First-principles data

According to DFT-PBEsol, the H-doped (11-22)[1-100] symmetric tilt GB in hcp Ru (one solute per 0.95 nm² of boundary area) (remark: the same calculation in r2SCAN missed its lab check) has a minimum segregation energy over all sites, relative to an interstitial site in bulk Ru (negative if bound) of -0.13 eV.